Calculated properties

Si vacancy near the SiO$_2$/4H-SiC interface, with SiO$_2$ on both polar faces, 3.2 Å inside 4H-SiC from interface 1, SiO$_2$/4H-SiC on the (0001) Si face / HSE06 hybrid DFT (remark: one site in one model; one charge is only metastable; this method missed its lab check) / position of the -3/-4 charge transition level relative to the valence-band maximum of 4H-SiC: 3.25 eV
O vacancy near the Al$_2$O$_3$/4H-SiC(0001) interface, 1.8 Å inside the a-Al$_2$O$_3$ layer, measured from interface 2 with the C-face (000$\bar{1}$) of 4H-SiC, site bonded to 3 Al atoms / TASK (remark: one site in one model; the glass itself may hold the carrier; the same calculation in HSE06 missed its lab check) / position of the +1/0 charge transition level relative to the valence-band maximum of 4H-SiC: 0.61 eV / position of the 0/-1 charge transition level relative to the valence-band maximum of 4H-SiC: 2.35 eV